Within ωB97M-V//ωB97X-D3(BJ), gaseous AsMe2(NHMe) (name: dimethyl(methylamino)arsine) is found to have an energy change on structural relaxation of the cation after vertical ionization of -1.01 eV.

Within r²SCAN-D4//ωB97X-D3(BJ), the gas-phase dissociative electron attachment e⁻ + iPrOH → (CH3)2COH⁻ + H (parent molecule: isopropanol) (remark: not checked against measurements) is found to have a minimum energy thermochemically required for the reaction at 0 K of 3.87 eV.

LuNi2Ge2 in I4/mmm (r2SCAN structure) was studied in r²SCAN with spin–orbit coupling, where its ⟨vF⟩ equals 5.46 ×10⁵ m/s.

oxygen vacancy in amorphous In–Ga–Zn–O (In:Ga:Zn = 1:4:1) (EF at the CBM, referenced to ½O₂) was studied in HSE06 (relaxed in HSE06) (remark: a learned potential made the glass; not checked against measurements), where its SD of E_form over sites (charge state +2) equals 0.67 eV.

A C atom (in C14H17Ru; bonded to H, 2 C and Ru, and to Ru of the surface) of the adsorbed product of the step Ru(EtCp)2 → C14H17Ru* + H* (Ru(EtCp)2 dissociates at a C-H bond of an ethyl's CH3) on Ru(0001)-(2×2) with 0.25 ML of O in hcp sites (surface concentration Γ = 0.99 nm⁻²) was studied in r²SCAN ΔSCF on r²SCAN+rVV10 geometries (remark: its lab check passed, but had no case like this; the product may have lower forms), where its C 1s core-level binding energy relative to EF (calibrated against one experimental peak) equals 284.42 eV.

Within DFT-r2SCAN, W on Ta's site in amorphous TaC (mean over sites) (remark: a learned potential made the glass) is found to have a Bader charge on the W atom of 1.04 e, a QTAIM atomic volume of W of 15.1 Å³, a μ(W) of 0.0 μB and a NN distance around W of 2.12 Å.

Within HSE06 on r²SCAN geometries, an In atom (bonded to 6 O; 2.69 Å from the defect) at interstitial H (charge -1; as a hydroxyl; nearest metals In at 2.5 Å, In at 2.7 Å, Zn at 2.7 Å, In at 2.7 Å and In at 2.9 Å) in low-density a-InGaZnO₄ model with ρ = 5.53 g·cm⁻³ (remark: such values missed their lab check, which had only other elements; a learned potential made the glass; metals trap two of the electrons, and in HSE06 such forms are almost never as stable as charge +1; includes a lasting rearrangement of the glass) is found to have a ¹¹⁵In quadrupole coupling C_Q (eQV_zz/h) of 157 MHz.

Within BEEF-vdW on rescaled rev-vdW-DF2 geometries, Al-terminated Al₃Ta(110) with one Ta atom 4.0 Å below the surface replaced by S (off-site relaxation of S) (remark: the same calculation in rev-vdW-DF2 missed its lab check on pure metals) is found to have a reaction energy for substituting S for Ta, consuming H₂S(g) and releasing H₂(g) and Ta(s) of 1.63 eV.

Within r²SCAN+rVV10, one NH3 molecule in densified amorphous SiO2 (remark: not checked against measurements; the glass is a bond-switching model) is found to have a ΔE_sol (free gas → lowest-energy site, negative if exothermic, median over 5 cells) of -0.62 eV and a ΔE_sol with ZPE (most stable site, relative to the free gas, < 0 if bound, median of 5 cells) of -0.47 eV.

Within DFT-r2SCAN, an O atom (bonded to 3 In and 1 Zn; 2.99 Å from the defect) at an O vacancy holding one H (charge -1; as H on metal; the missing O was bonded to 3 In; nearest metals Ga at 1.6 Å, In at 2.1 Å, In at 2.1 Å, In at 2.2 Å and In at 3.9 Å) in amorphous phase of In-Ga-Zn-O with 10:1:1 cation stoichiometry (remark: not checked against measurements; a learned potential made the glass; it may ionize in a larger cell; metals trap two of the electrons, and in HSE06 such forms are almost never as stable as charge +1; without the cell's charged background, about 0.2 eV higher per unit of positive charge; with the core hole its sign may differ) is found to have an initial-state O 1s core-level binding energy shift relative to the O average in the defect-free film of 0.11 eV and an initial-state O 1s core-level binding energy shift relative to the same atom in the defect-free structure of 0.11 eV.

C(O)-Hᵢ in orthorhombic HfO₂ in #29 (lowest formation energy configuration for each q) was studied in DFT-HSE06 (remark: not checked against measurements), where its ΔEf (q = -3, EF = E_VBM) at a hydrostatic volume change ΔV/V0 = -1.5% equals 252 meV, its ΔEf (q = -3, EF = E_VBM) at a hydrostatic volume change ΔV/V0 = +1.5% equals -243 meV, its change in defect formation energy at -2% biaxial strain in the (001) plane for charge state -3, with the Fermi level at the VBM equals 179 meV, its change in defect formation energy at +2% biaxial strain in the (001) plane for charge state -3, with the Fermi level at the VBM equals -317 meV, its change in defect formation energy at -1% strain under uniaxial stress along [100], charge state -3, Fermi level at the VBM equals -22 meV and its change in defect formation energy at +1% strain under uniaxial stress along [100], charge state -3, Fermi level at the VBM equals 13 meV.

Within rev-vdW-DF2, the reaction Me-amd* → CH3NC(CH2)NCH3* + H* on Si-terminated NiSi2(111) (Me-amd: N,N'-dimethylacetamidinate) (remark: not checked against measurements) is found to have a ΔEr (each adsorbed species calculated separately) of 0.20 eV.

gaseous GeMe2Cl (name: chlorodimethylgermanium) was studied in ωB97M-V//ωB97X-D3(BJ) (remark: not checked against measurements), where its ionisation energy (vertical) equals 7.98 eV, its AIE equals 6.89 eV, its EA_vert equals 1.19 eV, its EA_ad equals 2.05 eV and its first VDE of the corresponding monoanion equals 2.62 eV.

The point defect S(P) in InP (q = +1, defect density 1×10²⁰ cm⁻³, without phonon-carrier scattering) was studied in PBEsol (partly with r²SCAN force constants) + T-matrix and Boltzmann transport (remark: the same calculation in r2SCAN missed its lab check on dopants that give free carriers), where its average phonon-defect scattering rate at 0.5 THz due to the mass difference only equals 5.3e-06 ns⁻¹, its average phonon-defect scattering rate at 1 THz due to the mass difference only equals 0.00012 ns⁻¹, its average phonon-defect scattering rate at 1.5 THz due to the mass difference only equals 0.0013 ns⁻¹, its average phonon-defect scattering rate at 2 THz due to the mass difference only equals 0.0042 ns⁻¹ and its average phonon-defect scattering rate at 3 THz due to the mass difference only equals 0.00051 ns⁻¹.

Within B2GP-PLYP-D3(BJ)//ωB97X-D3(BJ), gaseous N2F4 (name: tetrafluorohydrazine) (remark: not checked against measurements) is found to have an adiabatic electron affinity (anion is a weakly bound complex of fragments) of 2.16 eV and a VDE of the anion (dissociated into weakly bound fragments) of 5.26 eV.

Within DFT-r2SCAN, an O atom (bonded to 3 In and 1 Zn at 1.95 to 2.21 Å) in amorphous phase of In-Ga-Zn-O with 5:1:3 cation stoichiometry (defect-free, melt-quenched sample 1) (remark: such values missed their lab check; a learned potential made the glass; the sign means little, as η is near 1) is found to have a ¹⁷O QCC (C_Q) of 1.82 MHz and an EFG asymmetry parameter η of 0.99.

Oᵢ migration in cubic Mo₃Al in #223 was studied in DFT-r2SCAN (remark: not checked against measurements), where its activation barrier for 3D migration neglecting zero-point vibrational energy equals 0.48 eV and its 3D migration energy barrier Em with zero-point correction equals 0.44 eV.

The reaction Si-O + H2 → Si-H + H-O of one molecule with one Si-O bond in organosilicate glass (SiCOH) with one methyl group to three Si (modelled as Si30C10O55H30) (at one 1.61 Å bond picked as typical, with the attacked Si bonded to 4 O, and the leaving O to 2 Si at an angle of 132° to the bond, in the product) was studied in r²SCAN+rVV10 (remark: the glass is a bond-switching model), where its QTAIM charge of the attacked Si center equals 3.12 e, its Bader charge of the leaving oxygen equals -1.48 e, its Bader charge of the molecule's attacking hydrogen equals -0.65 e and its AIM charge on the hydrogen atom being transferred equals 0.66 e.

F(O)-In(Sn) in rutile SnO₂ in #136 (charge 0, atom: O with 2 Sn at 2.02 to 2.04 Å and 1 In at 2.14 Å, 2.1 Å from the defect) was studied in PBEsol ΔSCF on r²SCAN geometries (remark: such values missed their lab check), where its O 1s core-level binding energy shift from the defect-free crystal equals -0.41 eV.

the aqueous oxidation of the Si-H bond of SiH(SiH3)2-H (a cluster model of silicon) by HOCl (3 further explicit waters, etchant at 1 mol/L, one-step oxidation) was studied in B3LYP-D4/C-PCM (remark: this method missed its lab check; B3LYP-D4 and ωB97M-V disagree, so the saddle may be misplaced), where its Gibbs free energy rise ΔG (25 °C, between the two barrier-defining points of ωB97M-V) equals 101.3 kJ mol⁻¹.

C at the coherent Cu(111)/bilayer h-BN interface (areal solute density 1/0.66 nm⁻², commensurate 1:1 surface cells, θ = 0°, ε(BN) = 0.7%, 0.7%) was studied in rev-vdW-DF2 (remark: not checked against measurements; an idealized interface, with no sites tried inside the BN), where its solute binding energy at the most stable site relative to an interstitial site in bulk Cu, negative if bound equals -0.21 eV.

SiHBr₂* decomposition to SiHBr* + Br* on the Si termination of C49-TiSi₂(021) in the a < c < b cell setting was studied in optB88-vdW//rev-vdW-DF2 (remark: not checked against measurements), where its ΔEr (each adsorbed species calculated separately) equals -0.53 eV.

Within CCSD(T)//ωB97X-D3(BJ), gaseous ReH2 (name: rhenium dihydride) (remark: not checked against measurements; a ground state's spin is unsure) is found to have an ionisation energy (vertical) of 8.91 eV, an AIE of 7.58 eV, an EA_vert of 1.31 eV and an EA_ad of 1.40 eV.

Within r²SCAN+rVV10, Hf₀.₅Zr₀.₅O₂ in the tetragonal P42/nmc phase with 12.5% cerium substitution on the cation sublattice (on a (001) polar-phase template at -2% epitaxial strain, in its own energetically favored orientation, one Hf₁₄Zr₁₄Ce₄O₆₄ quasirandom configuration) is found to have an effective coordination number (ECN) of O of 3.3 and an average bond length of O of 2.160 Å.